Simulation summary

With r2SCAN, we obtain for N substituting for As next to Be substituting for Ga in gallium arsenide (charge -1, C3v symmetry, atom: the defect's N, with 1 Be and 3 Ga as neighbours) an Einstein frequency along the stiffest axis (all other atoms fixed) of 464 cm-1, a ν̃_E (intermediate-stiffness axis, all other atoms fixed) of 440 cm-1 and a ν̃_E (softest axis, all other atoms fixed) of 440 cm-1.

Calculations on a N vacancy defect next to Be substituting for Al in aluminum nitride (charge -1, Cs symmetry, atom: the defect's Be, with 3 N as neighbours) with PBEsol at r²SCAN's lattice yield an Einstein frequency along the stiffest axis (all other atoms fixed) of 669 cm-1.